PBEsol on HSE06 geometries predicts that a N–vacancy defect pair (N_O–V_O) in magnesium oxide (charge 0, spin 1/2, about C2v symmetry, nucleus: Mg with 5 O at 2.02 to 2.10 Å, 3.12 Å from the atom with the most spin, mean of 2 alike) has a quadrupole coupling eQVzz/h of ²⁵Mg of 5.80 MHz and a net spin on the atom (in its Voronoi cell) of 0.119 electrons. HSE06 on r2SCAN+rVV10 geometries predicts that γ-InSe (R3m) with As on 6.25% of the Se sites (1.1×10²¹ cm⁻³) (bulk layered crystal, periodic array of neutral dopants, site beside 3 In (in its layer's lower half, along z), at the undoped r2SCAN+rVV10 lattice, site symmetry 3m, no spin-orbit coupling) (remark: not checked against measurements; another form is close in energy, and other methods may prefer it) has a Fermi level below the valence band edge (undoped host with as many holes in rigid bands) of 0.481 eV and a density of states at the Fermi level (undoped host with as many holes in rigid bands) of 3.9e+21 per eV per cm³. r2SCAN+rVV10//rev-vdW-DF2 predicts that an adlayer of CoCp on Co/Si-terminated CoSi2(110) (cell cross-section 1.62 nm^2) (remark: not checked against measurements; may be too high, as it was run without spin) has a mean formation energy per adsorbate (4.3 per nm², against Co(s), CH4(g) and H2(g)) of 5.94 eV. GGA-PBEsol predicts that sigma-5 (310)[001] symmetric tilt grain boundary in fcc Al with F impurity (one impurity atom per 1.01 nm²) (remark: only its sign in r2SCAN was checked against measurements) has a Rice-Wang change in the work of separation per solute atom (negative if embrittling) (solute left where the cleavage finds it) of -1.24 eV.